Simulation summary

When the etch step (*Ge)2(*SiH)SiF + HF(g) → (*Ge)2SiF2 + *SiH2 (HF breaking the Si-Si dimer bond; Ge in place of two of the site's Si neighbours) on (2×1) Si(100) with H on every dimer atom, one each (1.18 nm² cell) is calculated with HSE06-D3(BJ)//r2SCAN+rVV10 (remark: not checked against measurements), the binding energy of the reactant on the surface before reaction (negative if bound) is -0.32 eV and the reaction energy with the separated reactants as the zero of energy is -1.39 eV.